Calculated properties

CF4 on the Ru(0001) surface covered by one monolayer of H occupying fcc threefold hollows, molecular adsorption, coverage 0.99 nm⁻² / rev-vdW-DF2 (remark: not checked against measurements) / adsorption energy E_ads (negative = exothermic): -0.16 eV
SiH2I2 adsorbed on a free monolayer of MoS2, with one top S in 16 missing, coverage 0.72 per nm², intact / RPBE-D3//r2SCAN+rVV10 (remark: not checked against measurements) / adsorption energy E_ads (negative = exothermic): -0.61 eV
BuSH adsorbed on Mo(110), with half a layer of O in threefold hollows (2×1), coverage 0.89 per nm², intact / rev-vdW-DF2 (remark: not checked against measurements; at best metastable, as a reacted form is lower in r2SCAN+rVV10) / adsorption energy E_ads (negative = exothermic): -1.30 eV
benzaldehyde adsorbed on hydroxylated α-Al2O3(0001), with 15.3 bridging OH per nm², molecular adsorption, coverage 0.73 nm⁻² / r2SCAN+rVV10 (remark: not checked against measurements) / adsorption energy E_ads (negative = exothermic): -0.86 eV
RhH(CO)4_ads on rhodium (111) / RPBE//rev-vdW-DF2 (remark: the same calculation in rev-vdW-DF2 missed its lab check; a bond is so stretched that an adsorbate may be little more than its pieces; some starts fell apart, so it may be short-lived) / E_ads (negative if bound): -2.00 eV / reaction energy to form it from solid rhodium and gaseous CH4, H2O and H2: 6.67 eV
MnCp2 adsorbed on α-cristobalite SiO2(101) with 4.9 single silanols per nm², molecular adsorption, coverage 0.61 nm⁻² / RPBE-D3//r2SCAN+rVV10 (remark: the same calculation in r2SCAN+rVV10 missed its lab check) / adsorption energy E_ads (negative = exothermic): -0.80 eV
SF6 bound to hydroxylated monoclinic HfO2(-111), areal OH densities: terminal 2.3/nm², bridging 2.3/nm², molecular adsorption, coverage 0.76 nm⁻² / HSE06-D3//r2SCAN+rVV10 (remark: not checked against measurements) / adsorption energy E_ads (negative = exothermic): -0.40 eV
(2,4-dimethylpentadienyl)(ethylcyclopentadienyl)ruthenium adsorbed on Si0.5Ge0.5(100)-(2×1), with one H on each dimer atom, molecular adsorption, coverage 0.82 nm⁻² / HSE06-D3//r2SCAN+rVV10 (remark: not checked against measurements; one random arrangement of the alloy) / adsorption energy E_ads (negative = exothermic): -0.76 eV
atomic I adsorbed on Si-terminated CoSi2(111) / r2SCAN+rVV10//rev-vdW-DF2 (remark: the same calculation in rev-vdW-DF2 missed its lab check) / E_ads (negative if bound): -2.64 eV / formation energy w.r.t. HI(g) + H2(g): -1.55 eV
HfCl4 on β-Si3N4(0001) with 6.0 Si-H and 6.0 NH per nm², molecular adsorption, coverage 0.67 nm⁻² / rev-vdW-DF2//r2SCAN+rVV10 (remark: not checked against measurements) / adsorption energy E_ads (negative = exothermic): -0.57 eV
NEt3 adsorbed on Si(100)-(2×1), with one OH and one H on each dimer, and every OH on the same side of the row, molecular adsorption, coverage 0.85 nm⁻² / ωB97M-V//r2SCAN+rVV10 (remark: not checked against measurements) / adsorption energy E_ads (negative = exothermic): -0.84 eV
SiCl4 on the bare IrO2(110) surface, molecular adsorption, coverage 0.83 nm⁻² / rev-vdW-DF2 (remark: the same calculation in r2SCAN+rVV10 missed its lab check; the thin slab distorts; at best metastable, as a reacted form is lower in r2SCAN+rVV10) / adsorption energy E_ads (negative = exothermic): -1.48 eV
tBuNH2 adsorbed on bare Ge(100), with buckled dimers (p(2×2)), molecular adsorption, coverage 0.78 nm⁻² / rev-vdW-DF2//r2SCAN+rVV10 (remark: the same calculation in r2SCAN+rVV10 missed its lab check) / adsorption energy E_ads (negative = exothermic): -1.25 eV
hydroxylated rutile SnO2(110) with 4.7 terminal OH and 4.7 bridging OH per nm², with HF adsorbed, molecular adsorption, coverage 0.78 nm⁻² / rev-vdW-DF2//r2SCAN+rVV10 (remark: not checked against measurements; partly dissociated, with a bond stretched by over 18%; depends on the slab's thickness) / adsorption energy E_ads (negative = exothermic): -0.63 eV
SiH4 on tetragonal MoSi2(112) with Si termination / RPBE//rev-vdW-DF2 (remark: the same calculation in rev-vdW-DF2 missed its lab check) / E_ads (negative if bound): 0.10 eV
NF3 on hydroxylated anatase TiO2(001) with 4.7 terminal OH per nm², molecular adsorption, coverage 0.78 nm⁻² / rev-vdW-DF2//r2SCAN+rVV10 (remark: not checked against measurements; the real surface's reconstruction is left out; at best metastable, as a reacted form is lower in r2SCAN+rVV10) / adsorption energy E_ads (negative = exothermic): -0.18 eV